{"formula": "GaF3(01-12) at its fivefold site", "case": "reaction Ga(OH)3* → Ga vacancy + Ga(OH)3(g) at a top Ga atom (originally bonded to 5 F), 2.01 nm² cell", "xc": "HSE06-D3(BJ)//r2SCAN+rVV10", "remark": "not checked against measurements", "energy change on desorption of the etch product [eV]": 5.18}
{"formula": "alpha-aluminum(III) oxide", "sg": "R3̄c", "case": "complex of an Y-on-Al substitution and a vacancy on the O sublattice, spin-polarized, total moment 0 μB at charge state +2 and 1 μB at charge state +1, not the lowest-energy structure but a metastable one at charge state +2", "xc": "r²SCAN", "mass-weighted atomic displacement between the relaxed +2 and +1 charge states [amu^½ Å]": 1.64, "maximum ionic displacement between the +2 and +1 charge states [angstrom]": 0.18}
{"formula": "α-cristobalite SiO₂(101) with a surface NH₂ density of 4.9 nm⁻²", "case": "etch step (*O)SiF3 + HF(g) + HF(g) → *OH + HF(g) + SiF4(g) (HF breaking the last Si-O back bond, with a second HF as the proton's relay; once the site has reacted with 2 HF), 1.63 nm² slab model", "xc": "r2SCAN+rVV10", "remark": "this method missed its lab check on barriers; a higher saddle may lie on the way; a lower path may exist; the surface is metastable, as it has a lower form", "ΔE_TS vs. isolated reactants [eV]": 0.11, "E_a,rev (from adsorbed products) [eV]": 1.17}
{"formula": "gaseous SiMe3", "case": "name: trimethylsilyl radical", "xc": "binary-encounter-Bethe (BEB) theory on G0W0 levels//ωB97X-D3(BJ)", "remark": "not checked against measurements", "total electron-impact ionization cross section at 8 eV [Å²]": 0.0774, "total electron-impact ionization cross section at 10 eV [Å²]": 0.443, "total electron-impact ionization cross section at 12 eV [Å²]": 0.963, "total electron-impact ionization cross section at 15 eV [Å²]": 2.31, "total electron-impact ionization cross section at 20 eV [Å²]": 5.65, "total electron-impact ionization cross section at 30 eV [Å²]": 10.1}